Relaxed structures from a DFT study of Si on C's site next to a vacancy of C in SiC (P63mc)

They can include metastable forms and reference structures, such as a clean host or a free molecule. Learned potentials proposed many of the starting structures, and made any amorphous part.

A periodic cell (C198Si201, charge +1, net moment 1 μB), relaxed in DD-r2SCAN (15.1% exact exchange):
399
Lattice="15.3472 0 0 -7.6736 13.291 0 0 0 20.0951" pbc="T T T"
Si 0.001 0.002 0.001
Si 3.073 0.017 0.002
Si -1.531 2.66 0
Si 1.532 2.654 0.009
Si 3.068 5.315 0.002
Si -4.607 7.979 0
Si -1.539 7.979 -0.002
Si 1.536 7.97 -0.001
Si -6.136 10.643 0
Si -3.069 10.638 -0.001
Si 6.14 10.633 0
Si 4.61 13.289 -0.001
C 0.001 0.008 1.887
C 3.105 0.091 1.892
C 7.747 2.595 1.86
C 1.483 2.68 1.89
C 10.757 2.655 1.882
C 13.802 2.664 1.886
Si 6.016 5.156 1.877
C -3.064 5.325 1.881
C -0.052 5.335 1.881
C 2.966 5.31 1.888
C 9.267 5.317 1.881
C -4.611 7.984 1.886
C -1.548 7.989 1.883
C 1.524 7.972 1.886
C 4.561 8.019 1.885
C 7.683 7.999 1.886
C -0.002 10.629 1.88
C 3.061 10.641 1.881
C 6.138 10.636 1.886
C -6.124 10.669 1.885
C -3.074 10.654 1.884
C -1.526 13.276 1.865
C 1.554 13.264 1.878
C 4.61 13.288 1.885
Si 6.254 1.717 2.487
Si 9.258 1.721 2.514
Si -0.027 1.772 2.523
Si 12.283 1.766 2.516
Si -1.554 4.437 2.517
Si 10.778 4.433 2.514
Si 1.443 4.454 2.518
Si -3.076 7.097 2.514
Si -0.02 7.101 2.515
Si 3.055 7.088 2.531
Si 9.207 7.09 2.523
Si 1.534 9.745 2.514
Si -4.604 9.758 2.515
Si -1.543 9.756 2.514
Si 4.584 9.771 2.515
Si 7.686 9.774 2.516
Si -6.128 12.445 2.522
Si -3.071 12.423 2.518
Si 0.022 12.389 2.514
Si 3.08 12.395 2.514
Si 6.142 12.405 2.516
Si 3.013 1.873 2.594
Si 4.229 4.138 2.65
Si 7.869 4.318 2.593
Si 6.103 7.245 2.591
C -0.013 1.774 4.41
C 6.116 1.789 4.368
C 9.209 1.762 4.402
C 12.274 1.77 4.405
C -1.545 4.432 4.407
C 1.509 4.434 4.41
C 10.747 4.43 4.406
C -3.076 7.092 4.405
C -0.01 7.093 4.406
C 3.063 7.086 4.419
C 9.201 7.087 4.413
C 1.53 9.748 4.404
C -4.608 9.751 4.404
C -1.54 9.752 4.403
C 4.597 9.751 4.407
C 7.674 9.753 4.406
C -6.142 12.411 4.408
C -3.077 12.411 4.404
C -0.004 12.408 4.4
C 3.068 12.403 4.404
C 6.137 12.406 4.405
C 3.042 1.767 4.459
C 4.547 4.404 4.485
C 7.708 4.411 4.459
C 6.13 7.121 4.46
Si 12.276 -0.001 5.028
Si 15.341 0.002 5.032
Si 7.683 2.651 5.043
Si 10.744 2.658 5.029
Si 13.802 2.661 5.032
Si -3.073 5.321 5.032
Si -0.019 5.324 5.036
Si 6.132 5.314 5.016
Si -1.543 7.979 5.028
Si 1.525 7.977 5.031
Si 7.676 7.987 5.049
Si 10.739 7.978 5.029
Si -6.141 10.636 5.029
Si -3.074 10.634 5.027
Si -0.005 10.632 5.027
Si 3.065 10.634 5.031
Si 6.135 10.634 5.029
Si -4.615 13.283 5.046
Si -1.544 13.286 5.018
Si 1.536 13.285 5.031
Si 4.58 2.645 5.08
Si 1.506 2.666 5.051
Si 3.033 5.323 5.065
Si 9.225 5.32 5.054
Si 4.589 7.987 5.055
C 6.135 0.004 6.902
C 12.275 0 6.91
C 15.343 0.001 6.913
C 4.603 2.646 6.94
C 7.667 2.647 6.916
C 1.524 2.662 6.925
C 10.739 2.658 6.909
C 13.806 2.66 6.913
C -0.009 5.32 6.917
C 3.052 5.321 6.935
C 6.133 5.313 6.906
C 9.212 5.32 6.926
C 12.273 5.32 6.913
C -4.607 7.978 6.912
C -1.54 7.978 6.91
C 1.527 7.977 6.914
C 4.593 7.979 6.928
C 7.674 7.979 6.924
C -3.074 10.636 6.909
C -0.004 10.635 6.908
C 3.065 10.633 6.912
C 6.135 10.633 6.911
C 9.205 10.635 6.911
C -4.608 13.288 6.922
C 1.532 13.289 6.91
Si 1.529 0.885 7.547
Si 7.671 0.88 7.544
Si 10.741 0.885 7.539
Si 13.808 0.887 7.541
Si -0.011 3.549 7.548
Si 6.137 3.543 7.547
Si 9.207 3.543 7.542
Si 12.273 3.547 7.541
Si -1.542 6.207 7.543
Si 4.598 6.203 7.545
Si 7.67 6.203 7.542
Si 10.743 6.208 7.548
Si -3.073 8.863 7.54
Si -0.006 8.863 7.541
Si 3.06 8.863 7.548
Si 6.135 8.863 7.546
Si 9.208 8.864 7.546
Si -4.608 11.516 7.545
Si -1.538 11.519 7.535
Si 1.532 11.518 7.54
Si 4.601 11.519 7.54
Si 7.67 11.519 7.541
Si 4.601 0.877 7.555
Si 3.061 3.545 7.553
Si 1.521 6.209 7.553
C 1.532 0.886 9.432
C 4.603 0.881 9.436
C 7.671 0.883 9.429
C 10.741 0.885 9.426
C 13.81 0.887 9.429
C -0.005 3.547 9.434
C 3.066 3.543 9.436
C 6.138 3.544 9.431
C 9.206 3.543 9.427
C 12.275 3.546 9.429
C -1.538 6.205 9.431
C 1.528 6.205 9.437
C 4.602 6.202 9.431
C 7.67 6.203 9.429
C 10.743 6.205 9.433
C -3.071 8.862 9.428
C -0.004 8.862 9.429
C 3.064 8.862 9.434
C 6.136 8.862 9.432
C 9.208 8.863 9.432
C -4.606 11.517 9.431
C -1.537 11.52 9.424
C 1.532 11.518 9.427
C 4.602 11.519 9.428
C 7.672 11.519 9.429
Si 12.276 0 10.049
Si 7.673 2.656 10.048
Si 10.742 2.657 10.047
Si 6.137 5.317 10.049
Si 9.207 5.317 10.047
Si 4.601 7.976 10.049
Si 7.672 7.976 10.048
Si -3.071 10.633 10.049
Si -0.002 10.633 10.048
Si 3.067 10.634 10.05
Si 6.137 10.634 10.049
Si 1.534 13.289 10.047
Si 15.344 0 10.051
Si 1.53 2.658 10.052
Si 4.603 2.656 10.05
Si 13.809 2.659 10.051
Si -3.071 5.318 10.051
Si -0.006 5.319 10.054
Si 3.065 5.318 10.051
Si -4.605 7.977 10.052
Si -1.538 7.976 10.051
Si 1.53 7.977 10.054
Si 9.206 10.633 10.051
Si -4.607 13.288 10.052
Si -1.535 13.288 10.052
C -0.001 0.001 11.934
C 12.278 0 11.931
C -1.535 2.658 11.934
C 1.532 2.658 11.932
C 4.604 2.657 11.931
C 7.675 2.656 11.928
C 10.745 2.657 11.928
C -3.069 5.317 11.932
C -0.003 5.317 11.935
C 3.067 5.316 11.932
C 6.138 5.316 11.929
C 9.209 5.316 11.928
C -4.603 7.976 11.933
C -1.536 7.975 11.933
C 1.532 7.975 11.935
C 4.602 7.975 11.931
C 7.674 7.976 11.93
C -6.139 10.634 11.933
C -3.069 10.633 11.932
C -0.001 10.632 11.931
C 3.069 10.633 11.931
C 6.139 10.634 11.931
C -4.605 13.289 11.933
C -1.534 13.288 11.932
C 1.536 13.289 11.929
Si -0.001 1.772 12.562
Si 3.067 1.771 12.555
Si 6.14 1.77 12.553
Si 9.213 1.769 12.551
Si 12.279 1.771 12.559
Si -1.536 4.43 12.561
Si 1.532 4.43 12.558
Si 4.603 4.431 12.553
Si 7.675 4.43 12.551
Si 10.745 4.429 12.554
Si -3.07 7.089 12.56
Si -0.002 7.089 12.562
Si 3.068 7.089 12.558
Si 6.139 7.09 12.553
Si 9.209 7.09 12.555
Si -4.604 9.748 12.56
Si -1.535 9.747 12.56
Si 1.535 9.747 12.56
Si 4.604 9.749 12.556
Si 7.674 9.749 12.557
Si -6.14 12.405 12.56
Si -3.07 12.404 12.558
Si 0.002 12.403 12.557
Si 3.071 12.404 12.558
Si 6.139 12.405 12.56
C 3.067 1.77 14.443
C 6.143 1.769 14.441
C 9.219 1.767 14.437
C 12.283 1.771 14.448
C 1.532 4.428 14.446
C 4.604 4.429 14.441
C 7.677 4.429 14.439
C 10.748 4.428 14.442
C 3.07 7.087 14.448
C 6.141 7.091 14.441
C 9.21 7.09 14.444
C 1.537 9.746 14.449
C 4.606 9.75 14.443
C 7.676 9.751 14.445
C -3.068 12.405 14.448
C 0.005 12.402 14.446
C 3.074 12.404 14.447
C 0.003 1.772 14.453
C -1.534 4.43 14.451
C -3.069 7.089 14.45
C 0 7.088 14.451
C -4.603 9.748 14.45
C -1.534 9.747 14.45
C -6.139 12.405 14.45
C 6.142 12.406 14.45
Si 4.603 2.654 15.045
Si 7.687 2.652 15.043
Si 6.142 5.319 15.049
Si 0.002 0 15.071
Si 12.281 -0.001 15.069
Si -1.532 2.658 15.07
Si 1.537 2.658 15.068
Si 10.75 2.656 15.063
Si -3.068 5.316 15.067
Si -0.001 5.316 15.069
Si 3.065 5.311 15.056
Si 9.216 5.315 15.053
Si -4.603 7.976 15.068
Si -1.535 7.975 15.07
Si 1.535 7.973 15.068
Si 4.605 7.98 15.055
Si 7.676 7.981 15.056
Si -6.137 10.634 15.07
Si -3.069 10.633 15.069
Si 0.003 10.63 15.067
Si 3.072 10.632 15.066
Si 6.141 10.634 15.067
Si -4.605 13.289 15.063
Si -1.529 13.287 15.058
Si 1.541 13.288 15.062
C 4.606 2.648 16.928
C 7.697 2.646 16.92
C 10.753 2.656 16.948
C 3.062 5.306 16.941
C 6.142 5.319 16.937
C 9.221 5.313 16.933
C 4.605 7.984 16.934
C 7.677 7.986 16.936
C -1.525 13.285 16.944
C 1.544 13.286 16.948
C 0.004 0.001 16.957
C 3.07 0 16.95
C 12.284 -0.001 16.954
C -1.529 2.658 16.956
C 1.542 2.659 16.962
C -3.067 5.317 16.952
C 0 5.316 16.954
C -4.603 7.977 16.954
C -1.535 7.976 16.954
C 1.537 7.971 16.953
C -6.136 10.637 16.957
C -3.069 10.634 16.955
C 0.004 10.629 16.951
C 3.073 10.632 16.951
C 6.142 10.634 16.953
Si 4.612 0.872 17.548
Si 6.16 3.52 17.498
Si 4.583 6.216 17.534
Si 7.699 6.216 17.535
Si 1.537 0.886 17.583
Si 7.687 0.879 17.564
Si 10.751 0.884 17.578
Si 13.816 0.887 17.583
Si 0.003 3.547 17.584
Si 3.082 3.539 17.57
Si 9.222 3.545 17.563
Si 12.284 3.546 17.579
Si -1.535 6.205 17.579
Si 1.532 6.2 17.579
Si 10.748 6.205 17.577
Si -3.069 8.862 17.582
Si 0.002 8.857 17.58
Si 3.07 8.862 17.577
Si 6.14 8.861 17.574
Si 9.211 8.866 17.581
Si -4.602 11.522 17.584
Si -1.529 11.512 17.575
Si 1.54 11.515 17.576
Si 4.607 11.518 17.581
Si 7.675 11.52 17.583
C 6.186 3.504 19.369
C 4.568 6.219 19.405
C 7.708 6.221 19.413
C 1.539 0.891 19.477
C 4.622 0.86 19.451
C 7.689 0.876 19.459
C 10.751 0.885 19.471
C 13.817 0.888 19.475
C 0.009 3.548 19.476
C 3.105 3.525 19.51
C 9.227 3.545 19.459
C 12.286 3.547 19.471
C -1.538 6.208 19.469
C 1.533 6.193 19.472
C 10.746 6.206 19.469
C -3.072 8.867 19.474
C 0.002 8.855 19.472
C 3.067 8.86 19.469
C 6.137 8.859 19.47
C 9.207 8.869 19.475
C -4.601 11.534 19.48
C -1.528 11.51 19.466
C 1.538 11.513 19.467
C 4.606 11.518 19.473
C 7.675 11.523 19.476
Si 6.141 5.316 19.825
Si 4.683 2.625 19.955
Si 7.712 2.646 20.061
Si 10.758 2.656 20.089
Si -3.067 5.321 20.091
Si -0.01 5.322 20.093
Si 9.217 5.316 20.085
Si 4.6 7.978 20.087
Si 7.672 7.978 20.089
Si 0.006 10.625 20.088
Si 3.071 10.631 20.092
Si -1.513 13.273 20.072
Si 1.55 13.279 20.086

A periodic cell (C198Si201), relaxed in DD-r2SCAN (15.1% exact exchange):
399
Lattice="15.3472 0 0 -7.6736 13.291 0 0 0 20.0951" pbc="T T T"
Si 6.138 -0.001 0
Si 9.208 -0.001 0
Si 1.534 2.656 0.001
Si 4.604 2.658 0.002
Si 7.673 2.658 0.003
Si 10.742 2.658 0.002
Si 13.812 2.656 0.001
Si 6.139 5.316 0.001
Si 9.207 5.316 0.001
Si 7.673 7.972 -0.001
Si 6.138 10.628 0.002
Si 9.208 10.628 0.002
Si -4.605 13.286 0.002
Si 4.603 13.286 0.002
Si 7.673 13.285 0.006
C -0.001 0 1.887
C 3.068 0.001 1.884
C 6.138 0.004 1.882
C 9.208 0.004 1.882
C 12.278 0.001 1.884
C -1.536 2.66 1.882
C 1.534 2.66 1.882
C 4.605 2.662 1.883
C 7.673 2.662 1.886
C 10.741 2.662 1.883
C -3.071 5.321 1.88
C -0.001 5.323 1.877
C 3.07 5.321 1.88
C 6.138 5.32 1.885
C 9.207 5.32 1.885
C -4.604 7.978 1.881
C -1.538 7.982 1.872
C 1.537 7.982 1.872
C 4.603 7.978 1.881
C 7.673 7.977 1.883
C -6.14 10.634 1.886
C -3.071 10.636 1.879
C -0.001 10.638 1.876
C 3.07 10.636 1.879
C 6.139 10.634 1.886
Si -0.001 1.774 2.51
Si 3.072 1.774 2.507
Si 6.139 1.777 2.512
Si 9.207 1.777 2.512
Si 12.274 1.774 2.507
Si -1.537 4.436 2.504
Si 1.535 4.436 2.504
Si 4.603 4.435 2.512
Si 7.673 4.435 2.515
Si 10.743 4.435 2.512
Si -3.069 7.094 2.507
Si -0.001 7.103 2.493
Si 3.068 7.094 2.507
Si 6.138 7.092 2.512
Si 9.208 7.092 2.512
Si -4.604 9.75 2.511
Si 4.603 9.75 2.511
Si 7.673 9.749 2.514
Si -1.535 9.754 2.503
Si 1.534 9.754 2.503
Si -6.139 12.407 2.515
Si -3.07 12.409 2.509
Si -0.001 12.41 2.508
Si 3.069 12.409 2.509
Si 6.138 12.407 2.515
C -0.001 1.779 4.398
C 3.075 1.778 4.392
C 6.139 1.781 4.401
C 9.207 1.781 4.401
C 12.271 1.778 4.392
C -1.535 4.442 4.39
C 1.534 4.442 4.39
C 4.603 4.439 4.403
C 7.673 4.439 4.405
C 10.743 4.439 4.403
C -3.069 7.098 4.398
C -0.001 7.12 4.371
C 3.068 7.098 4.398
C 6.138 7.095 4.402
C 9.208 7.095 4.402
C -4.605 9.754 4.401
C -1.536 9.765 4.391
C 1.535 9.765 4.391
C 4.603 9.754 4.401
C 7.673 9.752 4.404
C -6.14 12.412 4.405
C -3.07 12.416 4.398
C -0.001 12.418 4.397
C 3.069 12.416 4.398
C 6.139 12.412 4.405
Si -0.001 0.009 5.027
Si 3.07 0.01 5.021
Si 6.138 0.011 5.02
Si 9.208 0.011 5.02
Si 12.276 0.01 5.021
Si 1.543 2.664 5.003
Si 4.605 2.666 5.022
Si 7.673 2.666 5.023
Si 10.741 2.666 5.022
Si 13.803 2.664 5.003
Si -3.068 5.325 5.022
Si 3.066 5.325 5.022
Si 6.137 5.324 5.026
Si 9.209 5.324 5.026
Si -0.001 5.354 4.98
Si -4.604 7.982 5.021
Si -1.535 7.996 5.008
Si 1.534 7.996 5.008
Si 4.603 7.982 5.021
Si 7.673 7.98 5.024
Si -6.139 10.639 5.024
Si -3.07 10.647 5.016
Si -0.001 10.648 5.015
Si 3.069 10.647 5.016
Si 6.138 10.639 5.024
C -0.001 5.388 6.839
C -0.001 0.013 6.916
C 3.068 0.014 6.906
C 6.138 0.014 6.905
C 9.208 0.014 6.905
C 12.278 0.014 6.906
C 1.547 2.667 6.88
C 4.605 2.668 6.907
C 7.673 2.668 6.907
C 10.741 2.668 6.907
C 13.799 2.667 6.88
C -3.064 5.328 6.91
C 3.063 5.328 6.91
C 6.136 5.325 6.913
C 9.21 5.325 6.913
C -4.606 7.983 6.905
C -1.538 8.01 6.888
C 1.537 8.01 6.888
C 4.604 7.983 6.905
C 7.673 7.98 6.908
C -6.14 10.641 6.908
C 6.139 10.641 6.908
C -3.073 10.655 6.897
C -0.001 10.656 6.899
C 3.071 10.655 6.897
Si -0.001 3.607 7.381
Si 1.535 0.902 7.539
Si 4.604 0.897 7.536
Si 7.673 0.897 7.536
Si 10.742 0.897 7.536
Si 13.811 0.902 7.539
Si 3.071 3.552 7.541
Si 6.14 3.552 7.538
Si 9.206 3.552 7.538
Si 12.275 3.552 7.541
Si -1.534 6.244 7.517
Si 1.533 6.244 7.517
Si 4.597 6.211 7.542
Si 7.673 6.209 7.541
Si 10.749 6.211 7.542
Si -3.078 8.887 7.52
Si -0.001 8.888 7.521
Si 3.077 8.887 7.52
Si 6.139 8.867 7.536
Si 9.207 8.867 7.536
Si -4.607 11.533 7.533
Si -1.537 11.536 7.531
Si 1.536 11.536 7.531
Si 4.606 11.533 7.533
Si 7.673 11.527 7.539
C 1.557 0.85 9.433
C 4.607 0.892 9.43
C 7.673 0.895 9.428
C 10.739 0.892 9.43
C 13.789 0.85 9.433
C 3.133 3.548 9.436
C 6.155 3.55 9.43
C 9.191 3.55 9.43
C 12.213 3.548 9.436
C 4.595 6.206 9.437
C 7.673 6.204 9.433
C 10.751 6.206 9.437
C -1.589 6.324 9.391
C 1.588 6.324 9.391
C -3.105 8.916 9.405
C -0.001 8.897 9.415
C 3.104 8.916 9.405
C 6.142 8.861 9.426
C 9.204 8.861 9.426
C -4.608 11.522 9.423
C -1.538 11.536 9.423
C 1.537 11.536 9.423
C 4.607 11.522 9.423
C 7.673 11.517 9.428
Si -0.001 3.744 9.608
Si -3.04 5.329 10.049
Si 3.039 5.329 10.049
Si 6.133 5.32 10.05
Si 9.213 5.32 10.05
Si -4.606 7.982 10.043
Si 4.605 7.982 10.043
Si 7.673 7.974 10.048
Si -1.586 8.067 10.018
Si 1.585 8.067 10.018
Si 6.138 10.631 10.047
Si 9.208 10.631 10.047
Si -3.079 10.66 10.044
Si -0.001 10.661 10.043
Si 3.078 10.66 10.044
Si 6.141 0.01 10.05
Si 9.205 0.01 10.05
Si 4.639 2.663 10.055
Si 7.673 2.665 10.051
Si 10.707 2.663 10.055
Si -4.59 13.272 10.054
Si 4.589 13.272 10.054
Si 7.673 13.285 10.055
Si 1.718 2.559 10.157
Si 13.628 2.559 10.157
Si -0.001 5.842 10.273
C 6.137 0.008 11.937
C 9.209 0.008 11.937
C 4.599 2.65 11.945
C 7.673 2.66 11.936
C 10.747 2.65 11.945
C -2.942 5.3 11.938
C 2.941 5.3 11.938
C 6.112 5.31 11.935
C 9.234 5.31 11.935
C -4.593 7.961 11.928
C -1.573 8.047 11.903
C 1.572 8.047 11.903
C 4.592 7.961 11.928
C 7.673 7.961 11.933
C -3.075 10.647 11.93
C 3.074 10.647 11.93
C 6.134 10.613 11.932
C 9.212 10.613 11.932
C -0.001 10.656 11.928
C 7.673 13.246 11.939
C -4.597 13.271 11.943
C 4.596 13.271 11.943
C 1.569 2.561 12.021
C 13.777 2.561 12.021
Si -0.001 7.153 12.356
Si -0.001 1.7 12.588
Si 3.099 1.73 12.618
Si 12.247 1.73 12.618
Si 6.141 1.777 12.571
Si 9.205 1.777 12.571
Si -1.398 4.314 12.643
Si 1.396 4.314 12.643
Si 4.552 4.42 12.567
Si 7.673 4.427 12.564
Si 10.795 4.42 12.567
Si -3.043 7.085 12.552
Si 3.042 7.085 12.552
Si 6.13 7.082 12.559
Si 9.216 7.082 12.559
Si -4.596 9.736 12.559
Si 4.595 9.736 12.559
Si 7.673 9.732 12.56
Si -1.54 9.78 12.559
Si 1.539 9.781 12.559
Si -6.132 12.38 12.567
Si -3.066 12.402 12.568
Si -0.001 12.418 12.563
Si 3.065 12.402 12.568
Si 6.131 12.38 12.567
C -0.001 7.032 14.336
C -3.067 7.072 14.44
C 3.065 7.072 14.44
C 6.136 7.081 14.448
C 9.21 7.081 14.448
C -4.599 9.735 14.449
C -1.53 9.739 14.445
C 1.529 9.739 14.445
C 4.598 9.735 14.449
C -0.001 1.744 14.475
C 3.087 1.744 14.492
C 12.259 1.744 14.492
C 6.141 1.768 14.46
C 9.205 1.768 14.46
C -1.539 4.39 14.504
C 1.538 4.39 14.504
C 4.595 4.42 14.454
C 7.673 4.426 14.452
C 10.751 4.42 14.454
C 7.673 9.736 14.451
C -6.135 12.389 14.459
C -3.063 12.393 14.458
C -0.001 12.402 14.453
C 3.062 12.393 14.458
C 6.134 12.389 14.459
Si -1.523 7.95 15.027
Si 1.522 7.95 15.027
Si 1.54 2.622 15.103
Si 4.609 2.649 15.09
Si 10.737 2.649 15.09
Si 13.806 2.622 15.103
Si 7.673 2.655 15.078
Si -0.001 5.293 15.072
Si 3.066 5.303 15.079
Si 6.135 5.31 15.069
Si 9.211 5.31 15.069
Si 12.28 5.303 15.079
Si 4.598 7.963 15.066
Si 7.673 7.964 15.07
Si 10.748 7.963 15.066
Si -3.065 10.62 15.073
Si -0.001 10.628 15.07
Si 3.064 10.62 15.073
Si 6.136 10.618 15.074
Si 9.21 10.618 15.074
Si -4.598 13.268 15.092
Si -1.533 13.286 15.078
Si 1.532 13.286 15.078
Si 4.596 13.268 15.092
Si 7.673 13.266 15.086
C -1.525 7.961 16.926
C 1.524 7.961 16.926
C 1.535 2.64 16.977
C 13.811 2.64 16.977
C 4.606 2.654 16.968
C 7.673 2.655 16.961
C 10.74 2.654 16.968
C -0.001 5.313 16.956
C 3.069 5.31 16.961
C 6.137 5.31 16.954
C 9.209 5.31 16.954
C 12.277 5.31 16.961
C 4.601 7.965 16.95
C 7.673 7.966 16.954
C 10.745 7.965 16.95
C -3.068 10.624 16.954
C -0.001 10.628 16.952
C 3.066 10.624 16.954
C 6.137 10.621 16.957
C 9.209 10.621 16.957
C -4.603 13.276 16.97
C -1.535 13.287 16.96
C 1.534 13.287 16.96
C 4.602 13.276 16.97
C 7.673 13.275 16.967
Si 1.534 0.87 17.598
Si 4.604 0.879 17.591
Si 7.673 0.883 17.588
Si 10.742 0.879 17.591
Si 13.812 0.87 17.598
Si -0.001 3.536 17.589
Si 3.069 3.538 17.592
Si 6.14 3.541 17.59
Si 9.207 3.541 17.59
Si 12.277 3.538 17.592
Si -1.534 6.197 17.579
Si 1.533 6.197 17.579
Si 4.603 6.196 17.584
Si 7.673 6.196 17.583
Si 10.743 6.196 17.584
Si -3.063 8.85 17.569
Si 3.062 8.85 17.569
Si -0.001 8.853 17.568
Si 6.137 8.851 17.583
Si 9.209 8.851 17.583
Si -4.603 11.506 17.589
Si -1.535 11.513 17.583
Si 1.533 11.513 17.583
Si 4.602 11.505 17.589
Si 7.673 11.504 17.589
C 1.533 0.879 19.483
C 4.603 0.884 19.479
C 7.673 0.886 19.476
C 10.743 0.884 19.479
C 13.813 0.879 19.483
C -0.001 3.543 19.476
C 3.069 3.543 19.478
C 6.139 3.544 19.478
C 9.207 3.544 19.478
C 12.277 3.543 19.478
C -1.536 6.202 19.469
C 1.535 6.202 19.469
C 4.605 6.2 19.473
C 7.673 6.2 19.473
C 10.741 6.2 19.473
C -3.068 8.857 19.462
C -0.001 8.858 19.461
C 3.067 8.857 19.462
C 6.138 8.856 19.473
C 9.208 8.856 19.473
C -4.605 11.513 19.476
C -1.536 11.518 19.472
C 1.534 11.518 19.472
C 4.604 11.513 19.476
C 7.673 11.512 19.478
Si -3.07 5.317 20.092
Si -0.001 5.317 20.09
Si 3.069 5.317 20.092
Si -4.603 7.973 20.091
Si -1.535 7.975 20.086
Si 1.534 7.975 20.086
Si 4.602 7.973 20.091
Si -3.069 10.629 20.09
Si -0.001 10.631 20.088
Si 3.068 10.629 20.09
